First-principles data

Compound & Space group & System & measured & Theory & Remark & Result \\
\hline
CaIrPtSn₄Sr & Amm2, #38 & (001)-plane biaxial strain: -1% & - & HISS & - & volume 22.9 Å³ per atom \\
C₄Ti₅Zr & P3m1, #156 & - & - & AM05 & doubtful: it includes the strain energy of another functional's geometry & formation energy -0.70 eV per atom \\
InNaSc₂Se₄ & P2/m, #10 & - & - & PET-MAD-S 1.6 (machine-learned potential) & - & bulk modulus 41 GPa \\
Cu2TlSe2 & I4/mmm & - & - & AM05 & - & density of states within about 0.2 eV of the Fermi level 0.461 states/eV per atom \\
CaCr₂O₅ & P2₁/m, #11 & keeping the SrCr₂O₅ lattice & - & HSE & - & largest spin moment on one atom 1.686 μB \\
WV2C & Cmcm & +3% uniaxial strain along [100], other dimensions held & - & r²SCAN & - & density of states within about 0.2 eV of the Fermi level 0.459 states/eV per atom; energy relative to the unstrained cell 14.57 meV/atom; uniaxial stress, positive in tension 13.51 GPa \\
C3H3BrN2S3 & P21/m & -1.5% biaxial strain in the (001) plane, other dimensions held & - & rVV10 & - & mean electron effective mass 3.45 electron masses \\
S₂Si & I4/mcm, #140 & keeping the SiSe₂ lattice & - & rev-vdW-DF2 & - & mean electron effective mass 0.67 electron masses \\
Ca₃CoNb₂O₉ & P3̄m1, #164 & - & - & optB86b-vdW & doubtful: it includes the strain energy of another functional's geometry & formation energy -2.80 eV per atom \\
Br₅ClK₂Zr & I4mm, #107 & keeping the Rb₂ZrBr₅Cl lattice & - & HSE & - & mean distance to the nearest neighbour 2.852 Å; mean distance from the K site to its 12 nearest neighbours 3.834 Å \\
Au4CoSn2S7 & C2 & - & - & MACE-MPA-0 (machine-learned potential) & not the ground state; without LO-TO splitting & highest zone-center phonon frequency 353 cm⁻¹ \\
F₆H₈P₂Ti & P3̄m1, #164 & - & - & HSE06+D3 & - & density 2.068 g/cm³; mean distance to the nearest neighbour 1.591 Å; lattice constant a 6.394 Å; lattice constant c 5.258 Å; mean distance from the P site to its 4 nearest neighbours 1.391 Å \\
Co₃MnNi₂Pt₂ & P4̄m2, #115 & at a pressure of 16 GPa & - & GGA-PBEsol & - & volume 11.2 Å³ per atom \\
CTaTi₂ & Cmmm, #65 & - & - & RPA@r2SCAN & - & formation energy -0.42 eV per atom \\
Br₄Cl₂LuY & C2, #5 & (001)-plane biaxial strain: +0.75% & - & rev-vdW-DF2 & - & volume 32.9 Å³ per atom \\
Fe₄Ni₃ & I4/mmm, #139 & uniaxial strain ∥ [001]: -1.2% & - & GGA-PBEsol & - & net magnetic moment 1.61 μB per atom \\
S₄Se₄SiSn₃ & P2/m, #10 & - & - & PBE0 & - & computed smallest direct gap 2.424 eV \\
AsB₃In₂N₄ & Imm2, #44 & - & - & rev-vdW-DF2 & doubtful: the k-mesh, or the interpolation on it, may be too coarse & density of states within about 0.2 eV of the Fermi level 0.212 states/eV per atom \\
Fe₆Ge₆Ti & Immm, #71 & - & - & MACE-MPA-0 (machine-learned potential) & - & shear modulus (Hill average) 87.96 GPa; Young's modulus (Hill average) 220.1 GPa; Poisson's ratio (Hill average) 0.251; longitudinal speed of sound in a polycrystal 5.846 km/s; transverse speed of sound in a polycrystal 3.369 km/s; elastic Debye temperature 467.8 K \\
NbMo2SiN2 & P4mm & - & - & PET-OMat-S (machine-learned potential) & - & formation energy -0.23 eV per atom \\
Ag₂Ba & Cmmm, #65 & - & - & r²SCAN & - & density 6.572 g/cm³; mean distance to the nearest neighbour 3.054 Å; lattice constant a 4.865 Å; lattice constant b 8.408 Å; lattice constant c 4.362 Å; mean distance from the Ag site to its 4 nearest neighbours 2.992 Å \\
Mg₃Se₂Te & Immm, #71 & - & - & r²SCAN & doubtful & mean electron effective mass 0.28 electron masses \\
AlCo₂Ti & Fm3̄m, #225 & keeping the TiPt₂Al lattice & unstrained AlCo2Ti (L2_1 Heusler, Fm-3m): saturation moment per atom 0.185 μB & r²SCAN & doubtful & net magnetic moment 0.29 μB per atom \\
F₂H₄NiO₂ & C2/m, #12 & - & - & HSE12s & - & net magnetic moment 0.22 μB per atom \\